DFT results

Calculations on MgCdPbZnSe4 in I-4 with PBEsol yield a lowest zone-center optical phonon frequency (negative if imaginary) of 39.25 cm^-1, a ⟨ε∞⟩ of 7.190, a long-wavelength index of refraction (isotropic average) of 2.681 and a birefringence Δn (ne − no) of -0.161. Calculations on alpha-platinum dioxide in P6_3mc (-2% (0001) biaxial strain) with r2SCAN+D3(BJ) yield an εzz (z normal to the (0001) plane) of 2.575 %. With r2SCAN+D4, we obtain for Mg2SeS in P4/nmm (2/2 SL) a mean atomic volume of 18.8 Å³ per atom. Calculations on AsTaO4 in Cm with HSE06 yield a theoretical density of 6.290 g cm⁻³, a mean distance to the closest neighbouring atom of 1.847 Å, a lattice constant a of 10.84 Å, a lattice parameter b of 3.893 Å, a unit-cell edge length c of 4.027 Å and a β angle of the conventional unit cell of 96.54 deg.